First-principles data

At the DFT-PBE level, ScMnCo (space group Amm2) shows a largest spin moment on one atom of 2.170 μB. At the DFT-PBEsol level, wurtzite cadmium sulfide (space group P6₃mc) (-2% biaxial strain parallel to (101̄0)) shows a hole mass (harmonic mean over directions) of 0.327 m_e, an energy relative to the unstrained cell of 5.338 meV/atom and a mean in-plane stress, positive in tension of -1.577 GPa. Experimentally, unstrained CdS (P63mc) has a hole mass of 0.81 m_e (300 K). At the TM level, ZrCu3S4 (space group P-43m) (-1.5% biaxial strain in the (001) plane, other dimensions held) shows a density of states within about 0.2 eV of the Fermi level of 0.999 states/eV per atom. According to DFT-HSE06, TaMo₃Pt₂Co₂ (space group Fmm2) has a calculated band gap of 0.0 eV. According to DFT-r2SCAN, MgSn₄N₅ (space group Immm) has a formation energy of 0.2 eV per atom. According to WC, scandium monotelluride (ScTe) (space group P6₃/mmc) has a density of states within about 0.2 eV of the Fermi level of 0.612 states/eV per atom. At the DFT-PBEsol level, MnPtTe (space group R3m) shows a volume of 20 Å³ per atom. At the DFT-HSE06 level, Ga₆C₃N₂ (space group R3̄m) shows a volume of 12 Å³ per atom.